First-principles data

## an isolated pair of neutral Cu and Mo atoms, lowest electronic state found, spin-unrestricted
scalar-relativistic MP2 results
remark: less sure, as one determinant describes the pair poorly; unlike r2SCAN's
net number of unpaired spins (1.2 Å apart): 5
net number of unpaired spins (1.3 Å apart): 5

## isolated system of one neutral beryllium atom and one neutral zinc atom, lowest-energy spin-unrestricted solution found
scalar-relativistic r2SCAN results
remark: spin-contaminated, so the true ground state's may differ
net number of unpaired spins (1.8 Å apart): 0.00
net number of unpaired spins (2 Å apart): 0.00
net number of unpaired spins (2.2 Å apart): 0.00

## an isolated pair of neutral Li and V atoms, lowest electronic state found, spin-unrestricted
scalar-relativistic CCSD(T) results
remark: unlike r2SCAN's
net number of unpaired spins (1.4 Å apart): 4
net number of unpaired spins (1.5 Å apart): 4

## an isolated pair of neutral K and Pb atoms, lowest electronic state found, spin-unrestricted
scalar-relativistic ωB97M-V results
remark: unlike r2SCAN's
net number of unpaired spins (0.5 Å apart): 1
net number of unpaired spins (0.6 Å apart): 3
net number of unpaired spins (2.2 Å apart): 1

## isolated system of one neutral titanium atom and one neutral hafnium atom, lowest-energy spin-unrestricted solution found
scalar-relativistic LDA results
remark: unlike r2SCAN's
net number of unpaired spins (1.3 Å apart): 2
net number of unpaired spins (1.4 Å apart): 2
net number of unpaired spins (1.5 Å apart): 2
net number of unpaired spins (1.6 Å apart): 2

## an isolated pair of neutral Mg and V atoms, lowest electronic state found, spin-unrestricted
scalar-relativistic r2SCAN results
net number of unpaired spins (1 Å apart): 5
net number of unpaired spins (1.1 Å apart): 5
net number of unpaired spins (1.2 Å apart): 5
net number of unpaired spins (1.3 Å apart): 5
net number of unpaired spins (1.4 Å apart): 5
net number of unpaired spins (2.2 Å apart): 5

## isolated system of one neutral aluminum atom and one neutral vanadium atom, lowest-energy spin-unrestricted solution found
scalar-relativistic ωB97M-V results
remark: unlike r2SCAN's
net number of unpaired spins (0.8 Å apart): 2
net number of unpaired spins (2.2 Å apart): 4

## isolated system of one neutral xenon atom and one neutral barium atom, lowest-energy spin-unrestricted solution found
scalar-relativistic r2SCAN results
net number of unpaired spins (0.9 Å apart): 4
net number of unpaired spins (1 Å apart): 2
net number of unpaired spins (1.1 Å apart): 0.00
net number of unpaired spins (1.2 Å apart): 0.00
net number of unpaired spins (1.3 Å apart): 0.00
net number of unpaired spins (1.4 Å apart): 2